First-principles data

Bi2SeO6 in Ccce by HISS+SOC (remark: doubtful) => hole mass (harmonic mean over directions) 1.887 m_e